compound  symmetry  case  method  remark  result
SrNi₂Ge  P6₃/mmc  (0001) surface, outermost layer Sr, subsurface Ni and, on the other side, outermost layer Ni, subsurface Ge  r²SCAN  -  mean surface energy 1.07 J/m²; mean tensile surface stress averaged over directions 0.2 N/m
Ca₂BiO₄  Fd-3m  (111) surface, outermost layer 1.5 O (out of 4 O), subsurface Bi, from the bulk band edges  HSE  -  ionization energy 5.0 eV
double perovskite Ba2YSbO6  Fm-3m  (111) surface, ending in half a plane of Y over BaO3, from the bulk band edges  r²SCAN  -  ionization energy 3.2 eV
cubic Na₃PSe₄  -  (100) surface, outermost layer 2 Se, subsurface Na₃P, from the bulk band edges  HSE  -  ionization energy 6.0 eV
Y₆C₃S₂  C2/m  (001) surface, outermost layer 3 Y, subsurface 3 C  r²SCAN  -  work function 3.6 eV
1T-SnSe₂  -  self-localized hole  r²SCAN+rVV10  no self-trapped carrier was found  trapping energy 0.00 eV
AgGaSeS  I2₁2₁2₁  point defect V_S  HSE  -  transition level above valence band (+2/0) 0.82 eV; transition level below conduction band (+2/0) 1.05 eV; transition level above valence band (0/-1) 1.50 eV; transition level below conduction band (0/-1) 0.36 eV
AgBi2Se3Cl  P21/m  Pb on Bi's site, site 2e at 0.19 0.25 0.93  DD-RSH-CAM  -  transition level above valence band (0/-1) 0.00 eV; transition level below conduction band (0/-1) 1.17 eV